Within r2SCAN, trigonal Na2BaMgP2O8 (P-3) is found to have a crystallographic density D_x of 3.90 g/cc, an energy above the lowest-energy combination of other phases of -28 meV atom⁻¹ and a cohesive energy of 5.34 eV/atom.
monoclinic Ag3Au2In5Se10 (silver gold indium selenide) (Cm) was studied in r²SCAN+rVV10, where its crystallographic density D_x equals 6.37 g/cc, its energy above the lowest-energy combination of other phases equals 52 meV atom⁻¹ and its cohesive energy equals 3.30 eV/atom.
tetragonal Cd2AsCl (P-4m2) was studied in r²SCAN+rVV10, where its crystallographic density D_x equals 4.97 g/cc, its energy above the lowest-energy combination of other phases equals 57 meV atom⁻¹ and its cohesive energy equals 2.33 eV/atom.
cubic K-Ir-Cd compound KIrCd3 (Pm-3m) was studied in PBE, where its crystallographic density D_x equals 6.39 g/cc, its energy above the lowest-energy combination of other phases equals 56 meV atom⁻¹, its cohesive energy equals 2.11 eV/atom and its density of states at the Fermi energy equals 0.29 per eV per atom.
La2YAuO4 (P4/mmm) was studied in PBE, where its crystallographic density D_x equals 6.80 g/cc, its energy above the lowest-energy combination of other phases equals 132 meV atom⁻¹ and its cohesive energy equals 6.41 eV/atom.
Within r²SCAN+U+rVV10, triclinic K2Co3O6 (potassium cobalt oxide) (P1) is found to have a crystallographic density D_x of 3.97 g/cc.
Within r²SCAN+rVV10, K4SeS2 (R-3m) is found to have a crystallographic density D_x of 1.99 g/cc and a cohesive energy of 2.91 eV/atom.
Ni3In2 (R-3m) was studied in r2SCAN, where its crystallographic density D_x equals 8.93 g/cc, its energy above the lowest-energy combination of other phases equals 29 meV atom⁻¹, its cohesive energy equals 3.90 eV/atom and its density of states at the Fermi energy equals 0.47 per eV per atom.
Within r²SCAN+U, rhombohedral Li3NiFe3O8 (lithium nickel iron oxide) (R-3m) is found to have a crystallographic density D_x of 4.37 g/cc and an energy above the lowest-energy combination of other phases of 40 meV atom⁻¹.
Within r²SCAN+rVV10, orthorhombic Ca4SiSBr2 (Cccm) is found to have a crystallographic density D_x of 2.96 g/cc and a cohesive energy of 4.13 eV/atom.
orthorhombic Ba2Co2O5 (barium cobalt oxide) (Ama2) was studied in r²SCAN+U, where its crystallographic density D_x equals 5.63 g/cc.
Within r²SCAN+rVV10, MnPdTe (F-43m) is found to have a crystallographic density D_x of 7.72 g/cc, an energy above the lowest-energy combination of other phases of 46 meV atom⁻¹, a cohesive energy of 3.92 eV/atom and a density of states at the Fermi energy of 0.02 per eV per atom.